First-principles data

Compound, Space group, Case, Functional, Remark, Result
diamond cubic Si, Fd-3m, "Bi on Si's site next to Pt on Si's site, in its lowest form at each charge", HSE, the spin is unsure; it may have changed its form, "Ev-referenced +1/0 charge-state transition energy at -2% biaxial strain in the (001) plane, most favourable orientation 0.473 eV; (+1/0) charge transition level above the VBM at +1% strain under uniaxial stress along [110], most favorable defect orientation 0.495 eV"
BN, "F-43m, no. 216", "C_N–Mg_B, charge-state-specific ground-state geometry", HSE, it may have changed its form; not checked against measurements, "Ev-referenced 0/-1 charge-state transition energy at -2% biaxial strain in the (001) plane, most favourable orientation 1.762 eV"